First-principles data

formula & symmetry & case & functional & remark & net magnetic moment of the simulation cell (spin only) [μ_B] & largest local spin magnetic moment μ$_{spin}$ [μ_B] \\
\hline
In$_{2}$Al$_{2}$P$_{3}$As & Cm & neutral indium vacancy (V$_\text{In}$) (site 2 of 2), 48-atom supercell, +0.5% in-plane biaxial strain, (001)-oriented in the ordered crystal's frame & DFT (PBE) & doubtful: the moment doesn't fit the electron count, so bands are partly filled on this k-mesh & 1.508 & 0.254 \\
AlInO$_{3}$ & R32 & neutral indium vacancy (V$_\text{In}$), 40 atoms per supercell & DFT (PBEsol) & - & 3 & 0.369 \\
WMo3Se4Te4 & P3m1 & Bi substituting for Te (site 1 of 4), 1 in 12 & hybrid DFT (HSE06) & doubtful & 0.500 & 0.068 \\
Hf$_{3}$SSe$_{5}$ & P3m1 & arsenic at the selenium position (As$_\text{Se}$) (site 1 of 5), 1 in every 20 substituted & r2SCAN+D3(BJ) & doubtful: the moment doesn't fit the electron count, so bands are partly filled on this k-mesh & 0.551 & 0.097 \\
ScAlN$_{2}$ & Cm & strontium at the scandium position (Sr$_\text{Sc}$) (site 2 of 3), with 16.7% strontium & DFT (PBE) & - & 0.997 & 0.269 \\
In3GaSe2S2 & P3m1 & Cd substituting for Ga, under -3% of biaxial strain in the (0001) plane, 1 in 4 & PBE+D3 & doubtful & 0.469 & 0.044 \\
zinc-blende GaAs & F-43m & neutral H interstitial, 32-atom cell & DFT (PBEsol) & doubtful & 0.184 & 0.022 \\
Mo$_{3}$S$_{4}$Se$_{2}$ & - & chlorine at the sulfur position (Cl$_\text{S}$) (site 3 of 4) in a sheet, 1 in every 12 substituted & r2SCAN+D3(BJ) & - & 1 & 0.566 \\
Mg$_{2}$SiO$_{4}$ & P$\bar{3}$m1 & sodium at the magnesium position (Na$_\text{Mg}$) (site 1 of 2), with 12.5% sodium & DFT (PBE) & - & 1 & 0.168 \\
Ge$_{3}$Si$_{3}$N$_{8}$ & Cc & gallium at the germanium position (Ga$_\text{Ge}$) (site 1 of 3), 1 in every 6 substituted & SCAN & - & 1 & 0.230 \\
rock-salt MgSe & Fm$\bar{3}$m & phosphorus at the selenium position (P$_\text{Se}$), 1 in every 27 substituted & DFT (PBE) & - & 0.995 & 0.251 \\
Ba$_{3}$ZrHf$_{2}$O$_{9}$ & P4/mmm & gallium at the hafnium position (Ga$_\text{Hf}$), 1 in every 4 substituted & RPBE & doubtful: the moment doesn't fit the electron count, so bands are partly filled on this k-mesh & 0.687 & 0.063 \\
Li$_{2}$MgMn$_{3}$O$_{8}$ & R$\bar{3}$m & neutral fluorine at an interstitial site (F$_\text{i}$), 28 atoms per supercell & r2SCAN+rVV10 & - & 17 & 2.540 \\
Mg$_{3}$ZnO$_{4}$ & Pm$\bar{3}$m & neutral magnesium vacancy (V$_\text{Mg}$), 32 atoms per supercell & DFT (PBE) & doubtful: the moment doesn't fit the electron count, so bands are partly filled on this k-mesh & 0.962 & 0.060 \\
Mg$_{6}$S$_{2}$Se$_{3}$Te & P3m1 & bromine at the selenium position (Br$_\text{Se}$) (site 1 of 3), 1 in every 12 substituted & r2SCAN0 & doubtful & 0.000 & 0.000 \\
FeAsCl & Pmn2$_{1}$ & neutral arsenic vacancy (V$_\text{As}$), 24 atoms per supercell & DFT (PBEsol) & - & 5 & 1.869 \\